According to PET-OMAD-S (machine-learned potential), chalcopyrite MgSiP2 ((001) plane strained biaxially by +3%) has an energy relative to the unstrained cell of 7.162 meV/atom and a mean in-plane stress, positive in tension of 1.740 GPa. At the DFT-PBEsol level, Ca2ZrTiO6 (space group Pmm2) shows a mean electron mass of 0.85 m_e. At the DFT-PBE level, Mg2Pb (space group Fm-3m) (remark: doubtful) shows a density of states within about 0.2 eV of the Fermi level of 0.132 states/eV per atom. At the DFT-r2SCAN level, tetragonal Si2CGe (space group No. 115) shows a volume of 15.2 Å³/atom. At the DFT-PBEsol level, ZrNbSiGe (space group Pmmm) shows a volume of 17.0 Å³/atom. According to DFT-PBEsol, tetragonal ZnHg4S5 (space group No. 119) has a bulk modulus of 63 GPa. According to DFT-PBE, cubic ZnSO4 (space group No. 216) (remark: doubtful) has a hole mass (harmonic mean over directions) of 6.143 m_e. At the rSCAN level, tetragonal MoPdGe (space group No. 129) shows an energy of formation of -0.08 eV/atom. According to DFT-PBEsol, trigonal MgSiN2 (space group No. 156) (at the lattice parameters of MgGeN2) has a mean electron mass of 0.23 m_e. According to HSE06@PBE, tetragonal Mg2SnSiN4 (space group No. 82) ((100) plane strained biaxially by +3%) has a theoretical band gap of 3.15 eV. According to DFT-PBEsol, monoclinic LaScO3 (space group No. 12) ((100) plane strained biaxially by -1%) has a mean electron mass of 1.00 m_e. At the DFT-PBE level, orthorhombic BaPbHf2O6 (space group No. 25) (+1.6% [001] uniaxial strain) shows an energy relative to the unstrained cell of 2.178 meV/atom and a uniaxial stress, positive in tension of 2.889 GPa. At the DFT-r2SCAN level, trigonal TaMoN2 (space group No. 156) (+0.5% [0001] uniaxial strain) shows a density of states within about 0.2 eV of the Fermi level of 0.312 states/eV per atom. According to DFT-PBE, orthorhombic ZnSiO3 (space group No. 44) ((010) plane strained biaxially by +2%) has a theoretical band gap of 2.48 eV. According to CHGNet 0.3.0 (machine-learned potential), trigonal Sr2SnMnO6 (space group No. 164) (remark: not the ground state) has an elastic constant C11 of 102.2 GPa, an elastic constant C12 of 33.03 GPa, an elastic constant C13 of 18.18 GPa, an elastic constant C33 of 160.0 GPa and an elastic constant C44 of -12.40 GPa. According to DFT-r2SCAN, orthorhombic HfZrNb2O8 (space group No. 21) (remark: doubtful: it includes the strain energy of another functional's geometry) has an energy of formation of -3.14 eV/atom. According to PBE+D3(BJ), monoclinic SbTaS4 (space group No. 8) has a lattice constant a of 12.03 Å, a lattice constant b of 3.431 Å, a lattice constant c of 6.330 Å, a density of 5.572 g/cm³, a mean distance to the nearest neighbour of 2.481 Å and a β of the conventional cell of 100.4 °. According to MACE-MPA-0 (machine-learned potential), LaFe3Sn2 (space group P6/mmm) (-0.8% biaxial strain in the (0001) plane) has a volume of 19.0 Å³/atom. According to DFT-PBEsol, orthorhombic MgZnO2 (space group No. 26) has a theoretical band gap of 2.00 eV. Experiment gives Mg0.5Zn0.5O (alloy) a band gap of 4.5 eV (film, metastable solid solution). At the DFT-PBEsol level, orthorhombic Mn2Pt3Ni3 (space group No. 47) shows a density of states within about 0.2 eV of the Fermi level of 0.954 states/eV per atom, a spin polarisation near the Fermi level of 16.47 % and a largest spin moment on one atom of 3.310 μB. According to rVV10, tetragonal BaPd2PGe (space group No. 99) has a density of states within about 0.2 eV of the Fermi level of 0.421 states/eV per atom. At the PBE+D3(BJ) level, cubic HfSe2 (space group No. 205) shows a shear modulus (Hill average) of 32.38 GPa, a Young's modulus (Hill average) of 87.01 GPa, an energy relative to the octahedral (1T) structure of 289.8 meV/atom, a Poisson's ratio (Hill average) of 0.344, a longitudinal speed of sound in a polycrystal of 4.124 km/s and a transverse speed of sound in a polycrystal of 2.014 km/s. According to RPBE, hexagonal CoAuAl6 (space group No. 187) has a density of states within about 0.2 eV of the Fermi level of 0.570 states/eV per atom. At the HSE03 level, orthorhombic ScPb2TaO6 (space group No. 25) shows a theoretical smallest direct gap of 3.528 eV.